Simulation summary

the oxidation of the Si-Si bond in the silicon cluster model SiHF<sub>2</sub>-SiH<sub>3</sub> by aqueous H<sub>2</sub>O<sub>2</sub>/HCl (3 extra explicit H2O, preassociated etchant at 1 mol/L, multistep oxidation) was studied in r2SCAN-D4/SMD//B3LYP-D4 (remark: this method missed its lab check), where its Gibbs free energy barrier at 25 °C (largest rise from the reactants or any preceding minimum) equals 37.5 kJ mol⁻¹ and its log10(k<sub>Eyring</sub>/s⁻¹) per bond at 25 °C with 1 mol/L pre-associated etchant equals 6.2.

the aqueous oxidation of the Ge-H bond of GeH3-H by H2O2 with NH3 (3 further explicit waters, etchant at 1 mol/L, its parts already together, one-step oxidation) was studied in B3LYP-D4/C-PCM (remark: this method missed its lab check; B3LYP-D4 and ωB97M-V disagree, so the saddle may be misplaced; ωB97M-V's barriers for Ge and SiGe are far above those from measured etch rates), where its ΔG at 25 °C from the lower to the upper of the two points defining the ωB97M-V barrier equals 124.7 kJ mol⁻¹.